Computed values

HfZrO$_{3}$Se [Pmm2] / DFT (PBEsol) (remark: doubtful) / average high-frequency dielectric constant 7.728 / directionally averaged long-wavelength refractive index 2.780
Co$_{3}$NiSi$_{4}$ [R3], (11$\bar{2}$0) plane strained biaxially by -1% / DFT-LDA / N(E) within ~0.2 eV of E$_{F}$ 0.376 states/eV per atom / strain energy 2.901 meV per atom / average in-plane normal stress (+ tensile, − compressive) -4.557 GPa
ZrSiC$_{2}$ [P3m1] / DFT (PBE) (remark: doubtful: it includes the strain energy of another functional's geometry) / heat of formation -0.07 eV per atom
NiAs-type ScTe, (0001) plane strained biaxially by +1% / DFT-LDA / N(E) within ~0.2 eV of E$_{F}$ 0.775 states/eV per atom
PtCu$_{3}$ [Pmmm] / DFT (PBE) / N(E) within ~0.2 eV of E$_{F}$ 0.364 states/eV per atom / mean Fermi speed 6.834 10⁵ m/s
Li$_{2}$PbSi [P6$_{3}$/mmc], under an applied pressure of 0.5 GPa / DFT (PBEsol) / (V − V$_{0}$)/V$_{0}$ -1.577 %
LuRh$_{3}$C [Pm$\bar{3}$m] / DFT (PBEsol) / softest optical mode frequency at q = 0 (negative if unstable) 117.9 cm⁻¹
TiN [Fm$\bar{3}$m], lattice fixed to that of ZrN / MACE-MPA-0 (machine-learned potential) / shear modulus (VRH average) 62.16 GPa / VRH-averaged elastic modulus E 152.4 GPa / elastic stiffness coefficient c$_{11}$ 125.5 GPa / elastic stiffness coefficient c$_{12}$ 76.34 GPa / elastic stiffness coefficient c$_{44}$ 113.5 GPa / VRH Poisson's ratio 0.226 [experiment: unstrained TiN (NaCl type, Fm-3m): Young's modulus 390 GPa; unstrained TiN (cubic, Fm-3m): shear modulus 192 GPa, Poisson's ratio 0.19]